First-principles data

Task: estimate the DFT (PBEsol) result for the (010) surface of Cs2PdTe2 (Immm) (t_film = 8.2 Å).
Answer: ionization energy 3.84 eV

Task: estimate the DFT (r2SCAN) result for a vanadium atom occupying a Nb lattice site in NbPdSi (Pnma) (doped with 25% vanadium).
Answer: mean density of states in a window of roughly ±0.4 eV centred on EF 0.579 states/eV per atom

Task: estimate the PET-OMat-S (machine-learned potential) result for a neutral Si antisite on the Ni site (Si_Ni) in LaNiSiN (P4/nmm) (32-atom simulation cell, with respect to the elemental phases).
Answer: E_f 0.94 eV

Q: What does TASK give for the (010) surface of La2PdIn2 (C2/m) (t_film = 4.0 Å)?
A: The workfunction is 2.84 eV.

Task: estimate the rSCAN result for Mg2Zn2S3Se (Amm2).
Answer: volume per atom 21.8 Å³/atom

Task: estimate the PET-OMat-S (machine-learned potential) result for ordered Hg0.5Zn0.5Te (I-42d).
Answer: Hill-averaged shear modulus GH 17.38 GPa, E_Hill 45.08 GPa, elastic stiffness constant C11 51.02 GPa, elastic stiffness constant C12 30.28 GPa, elastic stiffness constant C13 29.96 GPa and elastic stiffness constant C33 50.42 GPa

Task: estimate the HSE06+D3 result for a 2D sheet of ZnAs2F12 (P-1) (1L nanosheet).
Answer: computed lowest direct bandgap 6.966 eV

Task: estimate the r2SCAN+D3(BJ) result for a Pt atom occupying a Si lattice site (Pt_Si) in orthorhombic SiSe2 (on 1 of 12 sublattice sites).
Answer: energy of substitution 2.38 eV

Task: estimate the r2SCAN+rVV10 result for a Zn atom occupying a Cu lattice site (Zn_Cu) in LaCu2Sb2S2O4 (Fmmm) (on 1 of 6 sublattice sites).
Answer: unit cell dimension a 5.417 Å, lattice parameter b 5.415 Å, c lattice constant 23.82 Å, average distance from the dopant site to its 4 nearest neighbors 2.364 Å and per-atom volume change ΔV/V0 0.797 %

Task: estimate the DFT (r2SCAN) result for a Cl atom occupying a S lattice site (Cl_S) in IrGaS (Pmn2_1) (on 1 of 8 sublattice sites).
Answer: computed largest Eg near the Fermi energy 0.340 eV and computed electronic gap between occupied and empty levels 0.000 eV

Q: What does DFT (PBEsol) give for the (11-20) surface of Co7Ni2 (P-31m) (t_film = 8.5 Å)?
A: The workfunction is 4.70 eV.

Task: estimate the DFT (r2SCAN) result for the (100) surface of Mg8In3 (C2/m) (14.4 Å film).
Answer: average nearest-neighbour interatomic distance 3.060 Å, film thickness t from the outermost nuclear positions 13.41 Å and shortest nearest-neighbor distance 2.966 Å